Computed values

## adsorbate-free α-quartz SiO<sub>2</sub>(0001) terminated by siloxane bridges, etch step (*O)SiF3 + HCl(g) → *OH + SiClF3(g) (HCl breaking the last Si-O back bond; once the site has reacted with 3 HF), supercell cross-section 1.44 nm²
r2SCAN+rVV10 results
zero-point correction to the activation barrier (from the adsorbed state): -0.02 eV
zero-point correction to the transition-state energy (relative to the separated reactants): 0.01 eV
zero-point correction to the adsorption energy before reaction: 0.03 eV
zero-point correction to the reaction energy (from the separated reactants to the separated products): 0.10 eV

## zero-bias MIM junction of FE ZrO<sub>2</sub>(001) (Pca2_1) with W(110) on both sides, 8 cation planes thick, bcc W strained to fit the film, abrupt single-domain model, polarization counted from cubic fluorite, with 1/2 H added for each outermost cation at its top interface, polarized away from the top interface
r2SCAN+rVV10 results
remark: not checked against measurements
shift of the top interface's electron barrier from the stoichiometric interface's: -0.03 eV

## ZnO, point defect Mn<sub>Zn</sub>, charge 0, spin 5/2, about C3v symmetry, nucleus: O with 4 Zn at 1.97 to 1.98 Å, 4.97 Å from the atom with the most spin, mean of 9 alike
HSE06 results
principal ¹⁷O hyperfine value (smallest in size): -0.29 MHz
principal ¹⁷O hyperfine value (middle in size): -0.31 MHz
principal ¹⁷O hyperfine value (largest in size): -0.62 MHz
core-polarization part of the isotropic ¹⁷O hyperfine coupling: 0.02 MHz

## a-InZnO (In:Zn = 2:1), O atom (bonded to 3 In and 1 Zn; 3.21 Å from the defect) at an O vacancy holding one H (charge -1; as H on metal; the missing O was bonded to 2 In and 2 Zn; nearest metals Zn at 2.1 Å, Zn at 2.2 Å, In at 2.5 Å, In at 2.5 Å and In at 3.2 Å)
LAK on r2SCAN geometries results
remark: such values missed their lab check; a learned potential made the glass; the structure isn't a minimum in HSE06; it may ionize in a larger cell; metals trap two of the electrons, and in HSE06 such forms are almost never as stable as charge +1; includes a lasting rearrangement of the glass
quadrupole coupling C_Q of ¹⁷O: 2.36 MHz

## OH-terminated m-HfO<sub>2</sub>(-111) (terminal OH: 2.3 nm⁻², bridging OH: 2.3 nm⁻²), surface Hf atom (bonded to 6 O, and to Cl of the adsorbate; 1.9 Å below the adsorbate-free surface's top heavy atom; one of 2 alike) beside intact adsorbed WCl6, at a coverage of 0.76/nm²
r2SCAN ΔSCF on r2SCAN+rVV10 geometries results
remark: its lab check passed, but had no case like this; at best metastable, as a reacted form is lower; a bond of the surface opens; less sure for a transition metal in a compound
core-level Hf 4f7/2 binding-energy shift (relative to the substrate's own line): 0.11 eV
initial-state part of the Hf 4f7/2 shift (relative to the substrate's own line): 0.12 eV
final-state (screening) part of the Hf 4f7/2 shift (relative to the substrate's own line): -0.01 eV

## amorphous La2Si2O7, reaction Si-O + HF → Si-F + H-O of one molecule with one Si-O bond, at one 1.64 Å bond picked for a low product, with the attacked Si bonded to 4 O, and the leaving O to 1 Si and 2 La at angles of 96° and 108° to the bond
transition-state theory on r2SCAN+rVV10 results
remark: not checked against measurements; a learned potential made the glass; other bonds change too; the highest of 2 saddles; includes the molecule's move from another atom, where it may react more easily; rough, as the saddle's unstable mode wasn't resolved; a higher saddle may lie on the way; no tunnelling or back reaction
log10 of the prefactor in s⁻¹ (including the zero-point term, 25 °C): 11.2
log10 of the prefactor in s⁻¹ (including the zero-point term, 400 °C): 11.8
log10 of the prefactor in s⁻¹ (including the zero-point term, 900 °C): 12.0

## monoclinic ZrO2 (P21/c), Ti on Zr's site next to interstitial O, in its lowest form at each charge
DD-r2SCAN results
remark: not checked against measurements
transition level above valence band (0/-2): 2.66 eV
pressure coefficient of the transition level's height above the valence band (0/-2): -19 meV/GPa
pressure coefficient of the transition level's depth below the conduction band (0/-2): 21 meV/GPa

## ZnF<sub>2</sub> (110) surface, reaction Zn(dmae)* + F* → Zn vacancy + ZnF(dmae)(g) (dmae = 2-dimethylaminoethoxide) at a top Zn atom (originally bonded to 5 F), 1.65 nm^2 surface supercell
HSE06-D3(BJ)//r2SCAN+rVV10 results
remark: not checked against measurements
desorption energy of the etch product: 4.37 eV

## a-InZnO (In:Zn = 5:1), In atom (bonded to 5 O; 3.75 Å from the defect) at an O vacancy (charge 0; the missing O was bonded to 2 In and 1 Zn; nearest metals Zn at 1.7 Å, In at 2.1 Å, In at 2.5 Å, Zn at 2.7 Å and In at 3.0 Å)
LAK on r2SCAN geometries results
remark: such values missed their lab check, which had only other elements; a learned potential made the glass; it may ionize in a larger cell
quadrupole coupling C_Q of ¹¹⁵In: 229 MHz

## a-InZnO (In:Zn = 1:2), O atom (neighbours Zn at 1.99 Å (which has 4 O), Zn at 2.07 Å (4 O), In at 2.10 Å (5 O), In at 2.11 Å (5 O)), melt-quench model no. 6, without defects
HSE06 ΔSCF on r2SCAN geometries results
remark: not checked against measurements; a learned potential made the glass
core-level O 1s binding-energy shift (relative to its element's mean in the defect-free film): 0.29 eV

## 4H-SiC (P63mc), Ga on Si's site next to Mg on Si's site, 4H polytype, charge -1, Cs symmetry, local vibrational mode: the 3rd highest of 3, mostly of atoms other than the defect's Mg, in a phonon gap
PBEsol at r2SCAN's lattice results
remark: its lab check passed, but had no case like this; the ground state's spin is unsure
harmonic wavenumber: 648 cm-1

## wurtzite AlN (0001) slab model (space group P63mc, 7 cation layers, no substrate), 2×2 lateral cell, 3 adsorbed OH⁻ on the positive polar face and 3 H⁺ on the negative one, 1 Lu on Al sites per 33 Å² in the first cation layer of the negative face
r2SCAN+rVV10 results
remark: not checked against measurements
solution energy (taking up rock-salt LuN and giving off wurtzite AlN): 2.220 eV per Lu

## added chlorine atom in amorphous Al<sub>60</sub>Ti<sub>40</sub>, in one cell, at the highest saddle of the easiest endless path, with nearby atoms Ti 2.26, Al 2.29, Ti 2.33, Ti 2.34 Å away
r2SCAN results
remark: a learned potential made the glass; no mode is imaginary here, as the unstable one also moves the host
vibrational frequency of Cl in the fixed host (lowest of three modes): 142 cm⁻¹
vibrational frequency of Cl in the fixed host (middle of three modes): 325 cm⁻¹
vibrational frequency of Cl in the fixed host (highest of three modes): 341 cm⁻¹

## polar orthorhombic (Pca21) HfO2 with Sc on 6.25% of the cation sites and P on 6.25% of the cation sites, stress-free, one quasi-random Hf28Sc2P2O64 cell, lowest unconstrained path found for polarization reversal in 32 formula units
PBEsol results
remark: not checked against measurements; the path passes a structure below both polar states; its saddle is one of uniform reversal
switching barrier: 20.6 meV per formula unit

## A-type La<sub>2</sub>O<sub>3</sub>, point defect Y<sub>La</sub>, charge +1, spin 1/2, about C1 symmetry, nucleus: Y with 7 O at 2.19 to 2.92 Å, part of the defect, 2.92 Å from the atom with the most spin
DD-PBE0 on HSE06 geometries results
net spin on the atom (in its Voronoi cell): -0.004 electrons

## a-GaZnO (Ga:Zn = 1:5), O atom (bonded to 1 Ga and 3 Zn; 3.66 Å from the defect) at interstitial H (charge -1; as a hydroxyl; nearest metals Zn at 2.5 Å, Zn at 2.6 Å, Zn at 2.7 Å, Zn at 2.8 Å and Zn at 2.9 Å)
LAK on r2SCAN geometries results
remark: such values missed their lab check; a learned potential made the glass; metals trap two of the electrons, and in HSE06 such forms are almost never as stable as charge +1; includes a lasting rearrangement of the glass; the sign means little, as η is near 1
quadrupole coupling C_Q of ¹⁷O: 3.13 MHz